First-principles data

CsCl-type AgCd by PBE => stiffness matrix element C44 45.67 GPa, ν_VRH 0.396
GeSi3O8 [P2/m], +2% isotropic strain within the (010) plane by r2SCAN => calculated bandgap energy 4.42 eV
Ge3ZrO8 [P-4m2] by GW (G₀W₀@PBE) => calculated lowest direct bandgap 2.993 eV
GaAl4P5 [R3m] by GFN1-xTB (tight binding) => frequency of the lowest Γ-point optical mode (negative values denote imaginary frequencies) 58.39 cm^-1
Sc4HfZrO10 [Amm2], (001)-plane biaxial strain: -1.5%, cell clamped out of plane by PBEsol => average nearest-neighbor distance 2.018 Å, minimum first-shell distance around Sc 1.998 Å, maximum first-shell Sc–neighbour separation r_max 2.248 Å
tantalum nitride [Fm-3m], fixed ZrN cell by PBE => calculated bandgap energy 0.00 eV [observed: unstrained TaN (NaCl type, Fm-3m): band gap = 0 eV (a metal, no gap)]
Ga3AlAs4 [P-4m2], +1% biaxial strain in the (001) plane by PBEsol => lattice parameter along the a axis 4.066 Å, unit cell dimension c 11.25 Å, calculated density 4.784 g cm⁻³, average nearest-neighbor distance 2.470 Å, minimum first-shell distance around Ga 2.472 Å, maximum first-shell Ga–neighbour separation r_max 2.476 Å
TaNiAl2 [I-4m2] by LDA => calculated bandgap energy 0.00 eV
InAlP2 [R3m] by vdW-DF-cx => direction-averaged hole mass mh (harmonic mean) 0.298 m_0
SnGeSb4Se8 [P2/m] by PBE => E_form -0.06 eV per atom
NaFeVF6 [P321] by r2SCAN => largest local spin magnetic moment μ_spin 3.770 Bohr magnetons
YGa2AlN4 [P3m1] by HSE06@PBE => calculated lowest direct bandgap 3.259 eV
Ga2AlAsSb2 [Imm2], -1% isotropic strain within the (001) plane by r2SCAN => lattice parameter along the a axis 4.196 Å, cell parameter along the b axis 4.205 Å, unit cell dimension c 18.07 Å, calculated density 5.050 g cm⁻³, average nearest-neighbor distance 2.562 Å, minimum first-shell distance around Ga 2.514 Å
HfNb2CN2 [C2/m] by PBE => DOS near EF (about ±0.4 eV) 0.332 states/eV per atom
MgNi2O3 [P-3m1], -1% biaxial strain in the (0001) plane by PBEsol => strain perpendicular to the (0001) plane 0.960 %
calcium chloride, sheet, +2.4% equibiaxial in-plane strain by HSE06 => electron affinity (EA) 1.82 eV